r2SCAN on HSE06 geometries predicts that substitutional Fe on the Ti site (Fe_Ti) in anatase (TiO₂) (charge 0, spin 2, about D2d symmetry, nucleus: Ti with 6 O at 1.89 to 2.01 Å, 3.78 Å from the atom with the most spin, mean of 4 alike) (remark: not checked against measurements; the sign means little, as η is near 1) has a nuclear quadrupole coupling constant CQ of ⁴⁷Ti of -6.80 MHz.